First-principles data

compound; space group; case; theory; remark; calculated band gap E_g [eV]
SrTe2; I4/mcm; -; DFT (LDA); doubtful: the gap is so narrow that the bands may be crossed or inverted; 0.05
LaYCu2S4; P-3m1; +1.5% biaxial strain in the (11-20) plane; DFT-HSE06; -; 2.85
HfAuIn; F-43m; under biaxial strain of -1% in the (001) plane; PBE0; -; 1.21
SrCa2S3; P-3m1; -; DFT-HSE06; -; 3.39
Ca3ZnO4; Cmmm; -0.8% [001] uniaxial strain; DFT-HSE06; -; 4.64
Ti2Ag; I4/mmm; -1.5% [001] uniaxial strain; DFT-HSE06; -; 0.00
YPSe4; P-1; at 0.5 GPa; r²SCAN+rVV10; -; 1.52
Na2SrSe2; P-3m1; -; RS-DDH; -; 3.97
RbCaSbI6; P312; -; DFT-HSE06; -; 3.23
WMo2; Fmmm; -; HSEsol+SOC; -; 0.00
YNbS4; I4_1/a; -; DFT-r2SCAN; -; 1.15
Ni2AuAg; Fm-3m; lattice fixed to that of Ni2AuSn; rSCAN; -; 0.00
W3Al4; I4/mmm; -; DFT-PBEsol; -; 0.00
SrSiSO6; P312; -; DFT-PBEsol; -; 4.29
Sr3TiSn2O9; P-3m1; -; r²SCAN+D3(BJ)-ATM; -; 3.57
CdBe2S2Se; Imm2; -; GLLB-SC; -; 3.04